Relaxed structures from a DFT study of Ni on Mo's site at the ⟨100⟩ edge dislocation in Mo (Im-3m)

They can include metastable forms and reference structures, such as a clean host or a free molecule. Learned potentials proposed many of the starting structures, and made any amorphous part.

The defect in the dipole's cell (Mo587Ni), relaxed in PBEsol with the first 380 atoms held:
588
Lattice="33.1361 0 0 0.0801 30.9729 2.2131 0 0 8.8525" pbc="T T T"
Mo 2.434 0.115 2.214
Mo 15.677 0.063 2.215
Mo 5.752 0.269 2.214
Mo 12.323 0.321 2.215
Mo 9.05 0.395 2.215
Mo 23.997 1.814 2.214
Mo 20.755 1.873 2.214
Mo 27.247 1.895 2.215
Mo 30.522 2.029 2.214
Mo 17.471 2.063 2.214
Mo 0.67 2.172 2.214
Mo 3.99 2.324 2.214
Mo 14.122 2.3 2.215
Mo 7.349 2.524 2.214
Mo 10.694 2.629 2.215
Mo 22.416 4.029 2.215
Mo 25.617 4.036 2.215
Mo 19.206 4.133 2.215
Mo 28.83 4.128 2.214
Mo 15.973 4.303 2.215
Mo 32.056 4.253 2.214
Mo 2.166 4.386 2.214
Mo 5.458 4.538 2.214
Mo 12.685 4.525 2.216
Mo 8.857 4.796 2.215
Mo 24.039 6.228 2.215
Mo 20.884 6.273 2.215
Mo 27.196 6.273 2.215
Mo 17.724 6.394 2.215
Mo 30.359 6.372 2.214
Mo 0.39 6.494 2.215
Mo 3.573 6.622 2.215
Mo 11.289 6.626 2.218
Mo 14.548 6.554 2.215
Mo 6.757 6.777 2.215
Mo 19.416 8.543 2.215
Mo 22.511 8.459 2.215
Mo 25.614 8.457 2.215
Mo 28.721 8.528 2.214
Mo 31.82 8.642 2.214
Mo 16.344 8.687 2.215
Mo 1.76 8.773 2.214
Mo 13.34 8.846 2.216
Mo 4.787 8.926 2.214
Mo 7.712 9.121 2.216
Mo 10.466 9.086 2.216
Mo 21.018 10.728 2.215
Mo 24.078 10.677 2.214
Mo 27.144 10.715 2.214
Mo 30.202 10.817 2.214
Mo 17.98 10.856 2.215
Mo 0.104 10.951 2.214
Mo 14.979 11.032 2.215
Mo 3.113 11.105 2.214
Mo 12.019 11.245 2.215
Mo 6.087 11.284 2.215
Mo 9.059 11.44 2.216
Mo 31.664 13.139 2.214
Mo 16.539 13.212 2.215
Mo 1.531 13.295 2.214
Mo 13.554 13.409 2.215
Mo 4.524 13.46 2.214
Mo 7.526 13.598 2.215
Mo 10.556 13.59 2.215
Mo 33.128 15.487 2.214
Mo 2.993 15.645 2.214
Mo 6.005 15.781 2.215
Mo 9.036 15.83 2.215
Mo 12.066 15.757 2.214
Mo 1.456 17.835 2.215
Mo 13.58 17.935 2.214
Mo 4.477 17.969 2.215
Mo 10.555 18.044 2.214
Mo 7.514 18.054 2.215
Mo 2.918 20.157 2.215
Mo 12.102 20.246 2.214
Mo 5.977 20.26 2.215
Mo 9.043 20.297 2.214
Mo 4.4 22.446 2.214
Mo 7.506 22.517 2.214
Mo 10.61 22.515 2.213
Mo 2.761 24.602 2.214
Mo 5.925 24.702 2.214
Mo 9.081 24.747 2.214
Mo 12.236 24.702 2.214
Mo 1.064 26.721 2.214
Mo 4.29 26.847 2.214
Mo 13.915 26.841 2.214
Mo 7.504 26.938 2.214
Mo 10.705 26.945 2.214
Mo 32.45 28.802 2.214
Mo 2.599 28.945 2.214
Mo 15.65 28.911 2.214
Mo 5.874 29.08 2.214
Mo 12.366 29.101 2.214
Mo 9.124 29.161 2.214
Mo 17.444 30.911 2.214
Mo 30.687 30.859 2.214
Mo 0.778 0.038 4.427
Mo 4.091 0.192 4.427
Mo 13.983 0.196 4.428
Mo 7.407 0.346 4.428
Mo 10.68 0.395 4.428
Mo 22.375 1.824 4.427
Mo 25.617 1.842 4.427
Mo 19.115 1.961 4.427
Mo 28.881 1.958 4.428
Mo 32.161 2.1 4.427
Mo 2.322 2.247 4.427
Mo 15.801 2.174 4.428
Mo 5.661 2.414 4.427
Mo 12.339 2.514 4.428
Mo 9 2.595 4.428
Mo 24.013 4.018 4.428
Mo 20.811 4.069 4.428
Mo 27.222 4.077 4.428
Mo 17.583 4.215 4.428
Mo 30.44 4.188 4.428
Mo 0.538 4.319 4.428
Mo 14.342 4.405 4.428
Mo 3.791 4.456 4.427
Mo 7.144 4.661 4.428
Mo 10.455 4.899 4.429
Mo 22.459 6.238 4.428
Mo 25.615 6.241 4.428
Mo 19.301 6.326 4.428
Mo 28.774 6.317 4.427
Mo 31.938 6.432 4.428
Mo 16.128 6.475 4.428
Mo 1.97 6.557 4.427
Mo 12.932 6.615 4.43
Mo 5.148 6.69 4.428
Mo 8.415 6.878 4.427
Mo 24.06 8.447 4.428
Mo 20.96 8.493 4.428
Mo 27.167 8.486 4.428
Mo 17.872 8.609 4.428
Mo 30.271 8.582 4.427
Mo 0.225 8.705 4.427
Mo 3.281 8.844 4.428
Mo 14.824 8.769 4.429
Mo 11.86 8.926 4.429
Mo 6.259 9.002 4.428
Mo 9.098 9.301 4.43
Mo 22.546 10.692 4.428
Mo 25.611 10.685 4.427
Mo 19.496 10.786 4.428
Mo 28.675 10.76 4.427
Mo 16.474 10.94 4.428
Mo 31.725 10.88 4.427
Mo 1.613 11.026 4.427
Mo 13.495 11.123 4.428
Mo 4.602 11.191 4.428
Mo 7.555 11.398 4.428
Mo 10.557 11.389 4.429
Mo 0.031 13.216 4.427
Mo 15.046 13.31 4.428
Mo 3.028 13.378 4.427
Mo 6.022 13.54 4.428
Mo 12.062 13.508 4.428
Mo 9.043 13.622 4.428
Mo 1.492 15.567 4.427
Mo 4.498 15.715 4.428
Mo 13.567 15.676 4.427
Mo 7.518 15.821 4.428
Mo 10.553 15.811 4.428
Mo 2.965 17.906 4.428
Mo 5.994 18.022 4.428
Mo 12.071 18.002 4.427
Mo 9.035 18.062 4.428
Mo 4.446 20.214 4.428
Mo 7.51 20.289 4.427
Mo 10.575 20.283 4.427
Mo 2.85 22.392 4.428
Mo 5.954 22.488 4.427
Mo 9.06 22.527 4.427
Mo 12.161 22.481 4.427
Mo 4.346 24.657 4.427
Mo 7.506 24.734 4.427
Mo 10.661 24.736 4.427
Mo 2.68 26.786 4.427
Mo 5.898 26.898 4.427
Mo 12.31 26.905 4.427
Mo 9.107 26.956 4.427
Mo 0.96 28.874 4.427
Mo 4.24 29.016 4.427
Mo 14.005 29.014 4.428
Mo 7.503 29.132 4.427
Mo 10.745 29.151 4.428
Mo 32.342 30.936 4.427
Mo 2.434 0.115 6.641
Mo 15.677 0.063 6.641
Mo 5.753 0.269 6.64
Mo 12.323 0.321 6.641
Mo 9.05 0.395 6.641
Mo 23.997 1.814 6.641
Mo 20.755 1.873 6.64
Mo 27.247 1.895 6.641
Mo 30.522 2.029 6.641
Mo 17.471 2.063 6.641
Mo 0.67 2.172 6.641
Mo 3.99 2.324 6.64
Mo 14.122 2.3 6.641
Mo 7.349 2.524 6.641
Mo 10.694 2.629 6.641
Mo 22.416 4.029 6.641
Mo 25.617 4.036 6.641
Mo 19.206 4.133 6.641
Mo 28.83 4.128 6.641
Mo 15.973 4.303 6.641
Mo 32.056 4.253 6.641
Mo 2.166 4.386 6.641
Mo 5.458 4.538 6.64
Mo 12.685 4.525 6.642
Mo 8.857 4.797 6.641
Mo 24.039 6.228 6.641
Mo 20.884 6.273 6.641
Mo 27.196 6.273 6.641
Mo 17.724 6.394 6.641
Mo 30.359 6.372 6.64
Mo 0.39 6.494 6.641
Mo 3.573 6.622 6.641
Mo 11.289 6.626 6.643
Mo 14.548 6.554 6.642
Mo 6.757 6.777 6.641
Mo 19.416 8.543 6.641
Mo 22.511 8.459 6.641
Mo 25.614 8.457 6.641
Mo 28.721 8.528 6.641
Mo 31.82 8.642 6.64
Mo 16.344 8.687 6.642
Mo 1.76 8.773 6.64
Mo 13.34 8.846 6.643
Mo 4.787 8.926 6.641
Mo 7.712 9.121 6.642
Mo 10.466 9.086 6.643
Mo 21.018 10.728 6.641
Mo 24.078 10.677 6.641
Mo 27.144 10.715 6.64
Mo 30.202 10.817 6.64
Mo 17.98 10.856 6.641
Mo 0.104 10.951 6.64
Mo 14.979 11.032 6.641
Mo 3.113 11.105 6.64
Mo 12.019 11.245 6.641
Mo 6.087 11.284 6.641
Mo 9.059 11.44 6.642
Mo 31.664 13.139 6.64
Mo 16.539 13.212 6.641
Mo 1.531 13.295 6.64
Mo 13.554 13.409 6.641
Mo 4.524 13.46 6.64
Mo 7.526 13.598 6.641
Mo 10.556 13.59 6.641
Mo 33.128 15.487 6.64
Mo 2.993 15.645 6.641
Mo 6.005 15.781 6.641
Mo 9.036 15.83 6.641
Mo 12.066 15.757 6.641
Mo 1.456 17.835 6.641
Mo 13.58 17.935 6.64
Mo 4.477 17.969 6.641
Mo 10.555 18.044 6.64
Mo 7.514 18.054 6.641
Mo 2.918 20.157 6.641
Mo 12.102 20.246 6.64
Mo 5.977 20.26 6.641
Mo 9.043 20.297 6.64
Mo 4.4 22.446 6.641
Mo 7.506 22.517 6.64
Mo 10.61 22.515 6.64
Mo 2.761 24.602 6.641
Mo 5.925 24.702 6.64
Mo 9.081 24.747 6.64
Mo 12.236 24.702 6.64
Mo 1.064 26.721 6.64
Mo 4.29 26.847 6.64
Mo 13.915 26.841 6.64
Mo 7.504 26.938 6.64
Mo 10.705 26.945 6.64
Mo 32.45 28.802 6.641
Mo 2.599 28.945 6.64
Mo 15.65 28.911 6.64
Mo 5.874 29.08 6.64
Mo 12.366 29.101 6.641
Mo 9.124 29.161 6.64
Mo 17.444 30.911 6.64
Mo 30.687 30.859 6.641
Mo 0.778 0.038 8.854
Mo 4.091 0.192 8.854
Mo 13.983 0.196 8.854
Mo 7.407 0.346 8.854
Mo 10.68 0.395 8.855
Mo 22.375 1.824 8.854
Mo 25.617 1.842 8.854
Mo 19.115 1.961 8.854
Mo 28.881 1.958 8.855
Mo 32.161 2.1 8.854
Mo 2.322 2.247 8.854
Mo 15.801 2.174 8.855
Mo 5.661 2.414 8.854
Mo 12.339 2.514 8.855
Mo 9 2.595 8.855
Mo 24.013 4.018 8.855
Mo 20.811 4.069 8.854
Mo 27.222 4.077 8.854
Mo 17.583 4.215 8.854
Mo 30.44 4.188 8.854
Mo 0.538 4.319 8.854
Mo 14.341 4.405 8.855
Mo 3.791 4.456 8.854
Mo 7.144 4.661 8.855
Mo 10.456 4.897 8.856
Mo 22.459 6.238 8.855
Mo 25.615 6.241 8.855
Mo 19.301 6.326 8.855
Mo 28.774 6.317 8.854
Mo 31.938 6.432 8.855
Mo 16.128 6.475 8.855
Mo 1.97 6.557 8.854
Mo 12.932 6.615 8.857
Mo 5.148 6.69 8.855
Mo 8.415 6.878 8.854
Mo 24.06 8.447 8.855
Mo 20.96 8.493 8.855
Mo 27.167 8.486 8.854
Mo 17.872 8.609 8.855
Mo 30.271 8.582 8.854
Mo 0.225 8.705 8.854
Mo 3.281 8.844 8.854
Mo 14.824 8.769 8.856
Mo 11.86 8.926 8.856
Mo 6.259 9.002 8.855
Mo 9.098 9.301 8.856
Mo 22.546 10.692 8.854
Mo 25.611 10.685 8.854
Mo 19.496 10.786 8.855
Mo 28.675 10.76 8.854
Mo 16.474 10.94 8.855
Mo 31.725 10.88 8.854
Mo 1.613 11.026 8.854
Mo 13.495 11.123 8.855
Mo 4.602 11.192 8.854
Mo 7.555 11.398 8.854
Mo 10.557 11.389 8.855
Mo 0.031 13.216 8.854
Mo 15.046 13.31 8.855
Mo 3.028 13.378 8.854
Mo 6.022 13.54 8.855
Mo 12.062 13.508 8.855
Mo 9.043 13.622 8.855
Mo 1.492 15.567 8.854
Mo 4.498 15.715 8.855
Mo 13.567 15.676 8.854
Mo 7.518 15.821 8.855
Mo 10.553 15.811 8.854
Mo 2.965 17.906 8.854
Mo 5.994 18.022 8.855
Mo 12.071 18.002 8.854
Mo 9.035 18.062 8.854
Mo 4.446 20.214 8.854
Mo 7.51 20.289 8.854
Mo 10.575 20.283 8.854
Mo 2.85 22.392 8.854
Mo 5.954 22.488 8.854
Mo 9.06 22.527 8.854
Mo 12.161 22.481 8.854
Mo 4.346 24.657 8.854
Mo 7.506 24.734 8.854
Mo 10.661 24.736 8.853
Mo 2.68 26.786 8.854
Mo 5.898 26.898 8.854
Mo 12.31 26.905 8.854
Mo 9.107 26.956 8.854
Mo 0.96 28.874 8.854
Mo 4.24 29.016 8.854
Mo 14.005 29.014 8.854
Mo 7.503 29.132 8.854
Mo 10.745 29.151 8.854
Mo 32.342 30.936 8.854
Mo 22.565 12.933 2.214
Mo 25.606 12.922 2.214
Mo 19.54 13.044 2.215
Mo 28.644 13.005 2.215
Mo 24.083 15.146 2.216
Mo 21.055 15.226 2.214
Mo 27.116 15.191 2.213
Mo 30.129 15.33 2.215
Mo 18.056 15.4 2.214
Mo 15.068 15.587 2.214
Mo 22.568 17.395 2.21
Mo 25.592 17.372 2.216
Mo 28.593 17.517 2.213
Mo 19.577 17.584 2.213
Mo 31.587 17.682 2.214
Mo 16.589 17.772 2.214
Mo 24.068 19.552 2.176
Mo 27.026 19.684 2.211
Mo 21.131 19.76 2.206
Mo 29.997 19.874 2.212
Mo 18.165 19.957 2.211
Mo 33.01 20.026 2.215
Mo 15.153 20.122 2.214
Mo 25.375 21.851 2.212
Mo 22.742 21.955 2.174
Mo 28.293 22.048 2.208
Mo 19.852 22.138 2.206
Mo 31.341 22.203 2.212
Mo 1.294 22.333 2.213
Mo 16.806 22.29 2.211
Mo 13.715 22.43 2.212
Mo 26.31 24.182 2.208
Mo 29.522 24.347 2.211
Mo 18.588 24.419 2.215
Mo 21.85 24.357 2.207
Mo 32.719 24.479 2.214
Mo 15.404 24.576 2.213
Mo 24.27 26.172 2.212
Mo 27.637 26.419 2.21
Mo 20.426 26.46 2.21
Mo 30.943 26.582 2.212
Mo 17.149 26.667 2.213
Mo 22.426 28.339 2.211
Mo 25.77 28.444 2.21
Mo 29.122 28.642 2.213
Mo 18.994 28.676 2.213
Mo 24.071 30.577 2.214
Mo 20.797 30.654 2.214
Mo 27.367 30.7 2.213
Mo 24.085 12.912 4.427
Mo 21.049 12.977 4.428
Mo 27.127 12.953 4.427
Mo 18.036 13.123 4.428
Mo 30.156 13.067 4.427
Mo 22.568 15.169 4.427
Mo 25.601 15.153 4.427
Mo 19.555 15.31 4.427
Mo 28.623 15.26 4.427
Mo 31.628 15.409 4.428
Mo 16.562 15.493 4.427
Mo 24.079 17.367 4.427
Mo 27.098 17.432 4.427
Mo 21.066 17.48 4.427
Mo 30.09 17.6 4.428
Mo 18.086 17.679 4.427
Mo 33.087 17.76 4.428
Mo 15.091 17.861 4.427
Mo 22.574 19.592 4.426
Mo 25.564 19.575 4.428
Mo 28.51 19.786 4.428
Mo 19.655 19.876 4.426
Mo 16.665 20.04 4.427
Mo 31.501 19.952 4.428
Mo 1.393 20.095 4.428
Mo 13.632 20.19 4.427
Mo 24.026 21.645 4.426
Mo 26.86 21.968 4.427
Mo 21.295 22.081 4.425
Mo 29.829 22.13 4.427
Mo 18.32 22.209 4.426
Mo 32.887 22.271 4.428
Mo 15.262 22.365 4.426
Mo 24.674 24.093 4.428
Mo 27.947 24.278 4.427
Mo 20.189 24.372 4.425
Mo 31.132 24.415 4.428
Mo 1.176 24.542 4.427
Mo 17 24.497 4.427
Mo 13.823 24.645 4.427
Mo 22.668 26.068 4.426
Mo 25.962 26.309 4.427
Mo 29.315 26.511 4.428
Mo 18.776 26.573 4.427
Mo 32.575 26.653 4.427
Mo 15.539 26.757 4.427
Mo 24.119 28.381 4.427
Mo 20.778 28.463 4.426
Mo 27.456 28.552 4.428
Mo 30.792 28.723 4.428
Mo 17.317 28.799 4.427
Mo 22.44 30.576 4.427
Mo 25.714 30.625 4.427
Mo 19.137 30.779 4.427
Mo 29.028 30.778 4.428
Mo 22.565 12.934 6.641
Mo 25.606 12.922 6.641
Mo 19.54 13.044 6.64
Mo 28.644 13.005 6.639
Mo 24.083 15.146 6.638
Mo 21.055 15.226 6.64
Mo 27.116 15.191 6.64
Mo 30.129 15.33 6.64
Mo 18.056 15.4 6.641
Mo 15.068 15.587 6.64
Mo 22.568 17.396 6.643
Mo 25.592 17.372 6.639
Mo 28.593 17.517 6.642
Mo 19.577 17.584 6.641
Mo 31.587 17.682 6.641
Mo 16.589 17.772 6.641
Mo 27.026 19.684 6.644
Mo 21.131 19.76 6.647
Mo 29.998 19.874 6.644
Mo 18.165 19.957 6.642
Mo 33.011 20.026 6.641
Mo 15.153 20.122 6.639
Mo 25.374 21.853 6.642
Mo 28.293 22.048 6.647
Mo 19.851 22.138 6.644
Mo 31.341 22.202 6.643
Mo 1.294 22.333 6.642
Mo 16.806 22.29 6.641
Mo 13.715 22.43 6.642
Mo 26.31 24.182 6.646
Mo 29.522 24.347 6.643
Mo 18.588 24.419 6.638
Mo 21.849 24.357 6.642
Mo 32.719 24.479 6.64
Mo 15.404 24.576 6.64
Mo 24.27 26.172 6.643
Mo 27.637 26.419 6.645
Mo 20.426 26.46 6.641
Mo 30.944 26.582 6.643
Mo 17.149 26.668 6.642
Mo 22.425 28.339 6.644
Mo 25.77 28.445 6.645
Mo 29.122 28.642 6.642
Mo 18.994 28.676 6.641
Mo 24.071 30.577 6.641
Mo 20.797 30.654 6.64
Mo 27.367 30.7 6.643
Mo 24.068 19.552 6.677
Mo 22.741 21.953 6.676
Mo 24.085 12.915 8.853
Mo 21.049 12.976 8.854
Mo 27.127 12.952 8.853
Mo 18.037 13.124 8.854
Mo 30.157 13.068 8.853
Mo 22.567 15.168 8.853
Mo 25.602 15.153 8.853
Mo 19.555 15.307 8.854
Mo 28.625 15.257 8.853
Mo 31.63 15.409 8.854
Mo 16.562 15.494 8.854
Mo 24.077 17.346 8.853
Mo 27.103 17.418 8.853
Mo 21.062 17.471 8.853
Mo 30.091 17.599 8.854
Mo 18.084 17.678 8.853
Mo 33.087 17.762 8.854
Mo 15.091 17.862 8.853
Mo 22.565 19.61 8.853
Mo 25.568 19.551 8.853
Mo 28.51 19.787 8.853
Mo 19.654 19.877 8.853
Mo 16.666 20.044 8.853
Mo 31.5 19.954 8.854
Mo 1.393 20.095 8.854
Mo 13.632 20.19 8.853
Ni 24.104 21.542 8.852
Mo 26.743 21.962 8.853
Mo 21.43 22.095 8.852
Mo 29.792 22.13 8.854
Mo 18.363 22.215 8.852
Mo 32.88 22.27 8.854
Mo 15.27 22.364 8.853
Mo 24.485 24.01 8.854
Mo 27.928 24.266 8.853
Mo 20.196 24.359 8.851
Mo 31.129 24.412 8.854
Mo 1.175 24.541 8.853
Mo 17 24.495 8.853
Mo 13.823 24.645 8.853
Mo 22.677 26.029 8.852
Mo 25.917 26.264 8.854
Mo 29.302 26.505 8.854
Mo 18.779 26.566 8.853
Mo 32.573 26.651 8.853
Mo 15.54 26.756 8.853
Mo 24.119 28.379 8.853
Mo 20.777 28.466 8.853
Mo 27.441 28.538 8.854
Mo 30.791 28.722 8.854
Mo 17.317 28.8 8.853
Mo 22.442 30.577 8.853
Mo 25.715 30.626 8.854
Mo 19.137 30.779 8.853
Mo 29.026 30.776 8.854
